According to PBEsol, V migration by the vacancy mechanism in hcp Ru (space group P63/mmc) (path: the lowest for long-range travel, on Ru's site, paired with a vacancy of Ru) (remark: a rival form or path lies close; this method missed its lab check) has a migration barrier at a hydrostatic volume change of -1.5% of 2.144 eV, a migration barrier at a hydrostatic volume change of +1.5% of 2.018 eV, a migration barrier at -2% biaxial strain in the (001) plane of 2.190 eV, a migration barrier at +2% biaxial strain in the (001) plane of 1.928 eV, a migration barrier at -1% strain under uniaxial stress along [100] in the most favourable orientation of 2.053 eV and a migration barrier at +1% strain under uniaxial stress along [100] in the most favourable orientation of 2.018 eV. At the transition-state theory on rev-vdW-DF2//r2SCAN+rVV10 level, the reaction [C5H7O2]* + Hf(MeCp)2Me(OMe) → Me* + [C5H7O2]Hf(MeCp)2(OMe)* (Hf(MeCp)2Me(OMe) = methoxo(methyl)bis(methylcyclopentadienyl)hafnium) at a full inhibitor layer of acetylacetone (enol) (bound by Hacac + OH* → C5H7O2* + H2O; 3.3 per nm²) on amorphous HfO2 with 6.7 OH per nm² (1.19 nm² cell, gas at 10 Pa) (remark: not checked against measurements; a product has no bond to the surface, and might desorb; an unconfirmed saddle; one patch of a glass that a learned potential made; with estimated vibrations) shows a log10 of the reverse rate constant in s⁻¹ (250 °C) of -0.9. According to HSE06 ΔSCF on r2SCAN+rVV10 geometries, an I atom (in H7HfIN3Si; bonded to Si) of the adsorbed product of the step Hf-N-H* + SiH2I2 → Hf-N-SiH2I* + HI (earlier: HfCl4 binds at N-H and loses Cl as HCl, then NH3 replaces the grafted group's Cl with NH2, releasing HCl (three times)) on β-Si3N4(0001) surface with 6.0 NH2 and 6.0 NH groups per nm² (θ = 0.67 nm⁻²) (remark: not checked against measurements; the product may have lower forms) has a core-level I 3d5/2 binding-energy shift (relative to I bonded to Si in gaseous SiH2I2) of -2.69 eV. According to r2SCAN ΔSCF on r2SCAN+rVV10 geometries, an F atom (bonded to In of the surface) of reacted F2 (split into F (on P) and F (on In)) on clean InP(110) surface (θ = 0.68 nm⁻²) (remark: its lab check passed, but had no case like this; other products may be lower) has a core-level F 1s binding energy (from the vacuum level of the adsorbate-free surface, calibrated to one measured line) of 687.40 eV. According to HSE06 on r2SCAN geometries, a Ga atom (neighbours O at 1.87, 1.95 and 1.97 Å; H at 1.77 Å; nearest metal Zn at 2.71 Å; 1.63 Å from the defect) with the most spin in its sphere at an O vacancy holding one H (charge 0; as H on metal; the missing O was bonded to 1 Ga and 3 Zn; nearest metals Ga at 1.6 Å, Zn at 2.0 Å, Zn at 2.1 Å, Zn at 2.8 Å and Ga at 3.2 Å) in amorphous Ga-Zn oxide (Ga:Zn = 1:5) (remark: a learned potential made the glass; this form is never the stable one in HSE06) has a net s spin on the atom (in its PAW sphere) of 0.068 electrons, a net p spin on the atom (in its PAW sphere) of 0.076 electrons and a net d spin on the atom (in its PAW sphere) of 0.014 electrons. At the r²SCAN level, cubic ruthenium monosilicide (RuSi) (space group Pm-3m, No. 221) ([100] tensile deformation with full transverse and shear relaxation) (remark: not checked against measurements; in r2SCAN an instability sets in before the peak) shows an engineering tensile strain at the peak stress of 10.9 %. At the ωB97M-V//ωB97X-D3(BJ) level, the formation of the ZnCl(CO)⁺/Cl⁻ ion pair in electron collisions with free ZnCl2(CO) molecules (remark: not checked against measurements) shows a thermochemical threshold energy at 0 K of 8.03 eV. According to optB86b-vdW, monolayer InSe on a polar monolayer of α-In2Se3-type Al2Te3 (1×1 on 1×1 cells, the polar layer strained to fit, the polar layer's dipole away from InSe, which lies on its sixfold side) (remark: not checked against measurements) has a conduction band offset (InSe's edge minus the polar layer's) of 0.238 eV and a conduction band edge of InSe relative to the vacuum below the polar layer of -3.194 eV. According to rev-vdW-DF2//r2SCAN+rVV10, SiH2I2 adsorbed on a full inhibitor layer of butanethiol (bound by BuSH → C4H9* + S* + ½ H2; 2.7 per nm²) on bare tungsten(110) (surface cell area 1.48 nm²) (remark: not checked against measurements) has a molecular adsorption energy (negative if bound) of -0.55 eV. According to r2SCAN+rVV10, the etch step (*Si)GeBr3 + H(g) → *Si• + GeHBr3(g) (H• breaking the last Ge-Si back bond, from the Ge side) on Si(111) terminated with one H per outermost Si atom (1.15 nm² supercell) (remark: the saddle covers only a later part of the step) has a zero-point correction to the transition-state energy (relative to the separated reactants) of 0.19 eV. According to HSE06 on r2SCAN geometries, an O atom (bonded to 1 In and 2 Ga at 1.83 to 2.30 Å) in amorphous InGaZnO_x (In/Ga/Zn molar ratio 1/3/2) (non-defective cell, melt-quench realization 3) (remark: such values missed their lab check; a learned potential made the glass) has a quadrupole coupling C_Q of ¹⁷O of -2.87 MHz. According to ωB97M-V//PBE0-D3(BJ), the gas-phase reaction GaMe2(dmp) → GaMe2 + dmp (dmp: 3-dimethylaminopropyl) (remark: not checked against measurements) has a bond dissociation enthalpy at 298 K of 376.7 kJ/mol, a Gibbs energy of reaction at 298 K and 1 bar of 310 kJ/mol, a Gibbs energy of reaction at 500 K and 1 bar of 265 kJ/mol and a Gibbs energy of reaction at 700 K and 1 bar of 222 kJ/mol.